Computed values

Task: estimate the ωB97M-V//ωB97X-D3(BJ) result for gaseous ZrCl2(NMe2)2 (name: dichlorobis(dimethylamido)zirconium).
Answer: Zr 4d weight in the excess-electron MO of the relaxed anion 77 %, Zr 5s weight in the excess-electron MO of the relaxed anion 10 %, Cl 3p weight in the excess-electron MO of the relaxed anion 5 %, added-electron orbital character not attributable to occupied free-atom shells (geometry-optimized anion) 4 % and r_rms of the extra electron's orbital in the relaxed anion 1.7 Å

Task: estimate the HSE result for F on O's site in amorphous InGaZnO4 (cooled at 3 K/ps) (at an O site originally bonded to Zn at 1.99 Å, In at 2.03 Å, In at 2.05 Å, Fermi level at the conduction band minimum, against ½F2 and ½O2) (remark: a learned potential made the glass; not checked against measurements; one site in one model).
Answer: formation energy at charge +1 -1.00 eV

Task: estimate the B3LYP-D4/C-PCM result for H₃PO₄-assisted hydrolysis of the Si–N bond in the silicon nitride cluster model Si(NH₂)₂F-N(SiH₃)₂ in aqueous solution (3 further explicit waters, etchant at 1 mol/L, associative path) (remark: this method missed its lab check; ωB97M-V's Si-N barriers are far below those from measured etch rates).
Answer: Gibbs free energy rise ΔG (25 °C, between the two barrier-defining points of ωB97M-V) 23.4 kJ/mol

Task: estimate the transition-state theory on ωB97M-V//r²SCAN+rVV10 result for the reaction [C5H9O2]* + HfCl4 → Cl* + [C5H9O2]HfCl3 at a full inhibitor layer of pivalic acid (bound by tBuCOOH + OH* → C5H9O2* + H2O; 2.8 per nm²) on amorphous SiO₂ with 4.1×10¹⁴ OH/cm² (1.45 nm² cell, gas at 10 Pa) (remark: not checked against measurements; a higher saddle may lie on the way; one patch of a glass that a learned potential made; the slab has a lower form; with estimated vibrations).
Answer: lg(k/s⁻¹) for the reaction starting from the adsorbed state, 250 °C -0.2

Q: What does RPBE ΔSCF on r²SCAN+rVV10 geometries give for an F atom (bonded to Si of the surface; one of 3 alike) of reacted SF4 (split into FS (on Co and Si) and 3 × F (on Si)) on clean Si-Co-Si trilayer-terminated CoSi₂(111) (coverage 0.91 per nm²) (remark: its lab check passed, but had no case like this; other products may be lower)?
A: The F 1s core-level binding energy relative to E_F (calibrated against one experimental peak) is 684.81 eV.

Task: estimate the DD-PBE0 on HSE06 geometries result for the point defect Wᵢ in monoclinic hafnium oxide (space group P2₁/c, no. 14) (charge -1, spin 1/2, about C1 symmetry, nucleus: W with 5 O at 2.11 to 2.28 Å and 2 Hf at 2.55 to 2.58 Å, part of the defect and with the most spin) (remark: transition-metal guests' couplings missed their lab check; much of the isotropic part may be the PAW potential's error; the PAW potential made test molecules' isotropic parts too large; the orbital term is left out, and may be large; the isotropic part lacks core polarization).
Answer: A_iso(¹⁸³W) -53.1 MHz

Q: What does r²SCAN give for an interstitial Zn impurity in hydrogenated silicon carbonitride dielectric (amorphous SiCN:H, [H] = 21 at.%) (Fermi level at mid-gap) (remark: not checked against measurements; the glass is a bond-switching model; no lower charge was tried; the guest binds to a flaw of the glass in some cells)?
A: The lowest-energy charge state is 0.00 e.

Q: What does HSE give for the point defect Ta_Al in aluminum antimonide (space group F4̄3m, no. 216)?
A: The 0–0 transition energy for electron capture starting from charge state +1 is 1.41 eV, the structural relaxation energy after a defect of charge +1 captures an electron is 0.09 eV, the vertical emission energy for radiative electron capture by the +1 state is 1.32 eV and the emission FWHM at room temperature for electron capture in charge state +1 is 0.16 eV.

Task: estimate the GGA-PBEsol result for the band of the symmetric N-H stretch of NH2 bonded to Si (3 modes per cell) on NH₂/NH-terminated amorphous Si₃N₄ (4.3 NH₂/nm², 4.3 NH/nm²) (1.2 nm² cell) (remark: not checked against measurements; one small patch, and a learned potential made the glass).
Answer: IR intensity per cell from the dynamic dipole normal to the surface 8.7 km/mol

Q: What does ωB97M-V//ωB97X-D3(BJ) give for gaseous ClO (name: chlorine monoxide) (remark: not checked against measurements)?
A: The vertical ionization energy is 10.99 eV, the vertical electron affinity is 2.03 eV and the vertical detachment energy of the anion is 2.33 eV.

Q: What does ωB97M-V//ωB97X-D3(BJ) give for the gas-phase dissociation SnCl2(OEt)⁺ → SnCl(OEt) + Cl⁺ (remark: not checked against measurements; the ion is at best metastable)?
A: The D(0 K) is 6.59 eV.

Task: estimate the PBEsol on r²SCAN geometries result for Co migration by the vacancy mechanism in WC (space group P-6m2) (on C's site, paired with a vacancy of C, rich limits set by the pure elements or spontaneous vacancies, ignoring other compounds) (remark: the same calculation in r2SCAN missed its lab check; diffusion in real samples may be far faster).
Answer: activation energy of diffusion with equilibrium vacancies, W-rich 4.34 eV and activation energy of diffusion with equilibrium vacancies, C-rich 4.84 eV

Q: What does ωB97M-V//ωB97X-D3(BJ) give for the gas-phase ion-pair formation e⁻ + SiCl(OEt) → SiCl⁻ + OEt⁺ (rearranged) + e⁻ (remark: not checked against measurements)?
A: The reaction threshold energy from thermochemistry at 0 K is 9.98 eV.

Q: What does RPBE//rev-vdW-DF2 give for the reaction Al(CH3)2(Cp)* → Al(CH3)2* + (Cp)* on Al-terminated Al3Ta(110) (remark: this method puts whole depositions too far uphill)?
A: The ΔE of reaction with adsorbates at infinite separation is -0.20 eV.

Q: What does ωB97M-V//ωB97X-D3(BJ) give for the gas-phase dissociative electron attachment e⁻ + CF3Br → CF3⁻ + Br (remark: not checked against measurements)?
A: The reaction threshold energy from thermochemistry at 0 K is 1.15 eV.

Task: estimate the binary-encounter-Bethe (BEB) theory on Hartree-Fock orbitals with an ωB97M-V threshold result for gaseous W(OMe)4 (name: tetramethoxotungsten) (remark: not checked against measurements; its ionization threshold is unsure; Hartree-Fock's electronic state may differ from DFT's).
Answer: total electron ionization cross section at 8 eV 0.294 Å², total electron ionization cross section at 10 eV 0.843 Å², total electron ionization cross section at 12 eV 1.35 Å², total electron ionization cross section at 15 eV 3.09 Å², total electron ionization cross section at 20 eV 7.05 Å² and total electron ionization cross section at 30 eV 13.8 Å²

Q: What does RPBE give for AsH₃ on θ = 0.5 ML O (threefold hollows, 2×1) on W(110) (coverage 0.88 per nm², intact) (remark: not checked against measurements; at best metastable, as a reacted form is lower in r2SCAN+rVV10)?
A: The electronic adsorption energy ΔE_ads, exothermic negative is -0.22 eV.

Task: estimate the rev-vdW-DF2 result for the reaction CH3C(C)CHC(CH2)CH2* → CH3C(C)CC(CH2)CH2* + H* on Ru(10-15) (remark: this method missed its lab check).
Answer: forward barrier E_a,fwd, referenced to the adsorbed reactant 0.70 eV

Task: estimate the r²SCAN ΔSCF on r²SCAN+rVV10 geometries result for a surface Ru atom (bonded to 6 Al and 4 Ru, and to O of the adsorbate; 0.1 Å above the adsorbate-free surface's top heavy atom; one of 4 alike) beside intact adsorbed RuO4 on clean RuAl(110) slab (coverage 1.00 per nm²) (remark: its lab check passed, but had no case like this; partly dissociated, with a bond stretched by over 18%; its calibration, in a metal, may not carry over; at best metastable, as a reacted form is lower).
Answer: Ru 3d5/2 core-level binding energy relative to E_F (calibrated against one experimental peak) 278.95 eV

Task: estimate the rev-vdW-DF2 result for CH₂CNH on the Si-terminated (111) surface of NiSi₂ (remark: this method missed its lab check on binding energies).
Answer: harmonic Gibbs free energy of adsorption at 10 Pa and 200 °C -0.58 eV, harmonic Gibbs free energy of adsorption at 10 Pa and 300 °C -0.29 eV and harmonic Gibbs free energy of adsorption at 10 Pa and 400 °C 0.00 eV

Q: What does r²SCAN give for O vacancy in the vicinity of the a-Al₂O₃/a-ZrO₂ interface (1.1 Å into the amorphous Al2O3 from interface 2, at a site bonded to 2 Al + 1 Zr) (remark: one site in one model; shallow levels aren't counted; a lower structure may be missing)?
A: The equilibrium charge state for E_F = E_VBM of a-ZrO₂ is 2 e and the stable charge state with the Fermi level at the conduction band minimum of a-ZrO₂ is 0.00 e.

Task: estimate the r²SCAN result for an W atom inserted into amorphous Ni₆₀Nb₄₀ (relaxed from the largest voids, mean over sites) (remark: not checked against measurements; a learned potential made the glass; other atoms move most in some hops).
Answer: E_sol(TS) of the lowest-barrier hop, ref. bulk W 2.71 eV

Q: What does r²SCAN-D4//PBE0-D3(BJ) give for the gas-phase reaction NiCl2(C2H4) → NiCl2 + C2H4 (remark: this method missed its lab check)?
A: The DH_298 (bond dissociation enthalpy) is 66.3 kJ/mol.

Q: What does HSE give for bismuth substituting for aluminum in sapphire (aluminum oxide) (each chemical potential set to the energy per atom of the pure element) (remark: not checked against measurements)?
A: The E_form (E_F at midgap) is 9.10 eV, the most stable charge state with the Fermi level at midgap is 0.00 e, the ΔE_f(q = +2) with the Fermi energy at the VBM is 3.83 eV, the ΔE_f(q = +1) with the Fermi energy at the VBM is 6.32 eV, the ΔE_f(q = 0) with the Fermi energy at the VBM is 9.10 eV and the ΔE_f(q = -1) with the Fermi energy at the VBM is 16.13 eV.